| crystal | space group | system | theory | remark | result |
|---|---|---|---|---|---|
| boron nitride (BN) | F-43m | substitutional Mg on the B site (Mg_B), charge +1, spin 1, about C3v symmetry, nucleus: N with 4 B at 1.55 to 1.57 Å, 2.37 Å from the atom with the most spin, mean of 3 alike | DFT-HSE06 | probably depends on the cell's size | isotropic ¹⁴N hyperfine coupling a 1.51 MHz; axial ¹⁴N hyperfine coupling b (A∥ = a + 2b) 1.50 MHz; quadrupole coupling eQVzz/h of ¹⁴N 0.40 MHz; field-gradient asymmetry η 0.54; net spin on the atom (in its Voronoi cell) 0.047 electrons; net s spin on the atom (in its PAW sphere) 0.002 electrons |
| wurtzite aluminum nitride | P6_3mc | C–Zn defect pair (C_N–Zn_Al), charge -1, spin 1/2, about C3v symmetry, nucleus: N with 4 Al at 1.88 to 1.92 Å, 2.97 Å from the atom with the most spin, mean of 3 alike | r2SCAN on HSE06 geometries | in a test radical the isotropic part was over 25% off the all-electron value | isotropic ¹⁴N hyperfine coupling a 6.81 MHz; axial ¹⁴N hyperfine coupling b (A∥ = a + 2b) 2.00 MHz |
| alpha-gallium nitride | - | substitutional K on the Ga site (K_Ga), charge +1, spin 3/2, about Cs symmetry, nucleus: N with 3 Ga at 1.94 to 1.96 Å and 1 K at 2.36 Å, with the most spin, mean of 3 alike | r2SCAN on HSE06 geometries | a state with opposed spins is lower; the ground state is unsure; in a test radical the isotropic part was over 25% off the all-electron value | isotropic ¹⁴N hyperfine coupling a 17.8 MHz; axial ¹⁴N hyperfine coupling b (A∥ = a + 2b) 12.4 MHz |
| beta-silicon nitride | P6_3/m | C–Ti defect pair (C_Si–Ti_Si), charge -3, spin 1/2, about C1 symmetry, nucleus: N with 1 C at 1.43 Å, 1 Si at 1.70 Å and 1 Ti at 1.91 Å, 1.91 Å from the atom with the most spin | PBEsol on HSE06 geometries | - | isotropic ¹⁴N hyperfine coupling a -4.92 MHz; axial ¹⁴N hyperfine coupling b (A∥ = a + 2b) -0.71 MHz; quadrupole coupling eQVzz/h of ¹⁴N 2.49 MHz; net spin on the atom (in its Voronoi cell) -0.004 electrons |
| α-Al2O3 | R-3c | N on O's site next to interstitial Cu, charge +2, spin 1, about C1 symmetry, nucleus: N with 4 Al at 1.90 to 2.03 Å and 1 Cu at 1.94 Å, part of the defect, 1.94 Å from the atom with the most spin | PBEsol on HSE06 geometries | - | isotropic ¹⁴N hyperfine coupling a 4.88 MHz; axial ¹⁴N hyperfine coupling b (A∥ = a + 2b) 9.36 MHz; quadrupole coupling eQVzz/h of ¹⁴N 3.42 MHz; net spin on the atom (in its Voronoi cell) 0.360 electrons |
| hexagonal lanthana | P-3m1 | Hf–N defect pair (Hf_La–N_O), charge +1, spin 1/2, on the O site with 6 La at a mean 2.73 Å, about C1 symmetry, nucleus: N with 1 Hf at 2.32 Å, 1 O at 2.63 Å and 5 La at 2.65 to 3.28 Å, part of the defect and with the most spin | r2SCAN on HSE06 geometries | this charge is never the stable one; in a test radical the isotropic part was over 25% off the all-electron value | isotropic ¹⁴N hyperfine coupling a 40.9 MHz; axial ¹⁴N hyperfine coupling b (A∥ = a + 2b) 35.9 MHz |
| sinoite (disilicon dinitride oxide) | - | C–P defect pair (C_N–P_Si), charge +1, spin 1/2, about C1 symmetry, nucleus: N with 3 Si at 1.71 to 1.74 Å, 2.84 Å from the atom with the most spin | PBEsol on HSE06 geometries | - | isotropic ¹⁴N hyperfine coupling a 5.18 MHz; axial ¹⁴N hyperfine coupling b (A∥ = a + 2b) 2.26 MHz; quadrupole coupling eQVzz/h of ¹⁴N -1.92 MHz; net spin on the atom (in its Voronoi cell) 0.043 electrons |
| germanium-I | - | C–N defect pair (C_Ge–N_Ge), at the measured lattice, charge 0, spin 1/2, about C3v symmetry, nucleus: N with 3 Ge at 1.94 to 1.95 Å, part of the defect, 3.61 Å from the atom with the most spin | DD-PBE0 on HSE06 geometries | - | isotropic ¹⁴N hyperfine coupling a 4.96 MHz; axial ¹⁴N hyperfine coupling b (A∥ = a + 2b) 0.16 MHz; quadrupole coupling eQVzz/h of ¹⁴N -4.48 MHz; net spin on the atom (in its Voronoi cell) 0.009 electrons |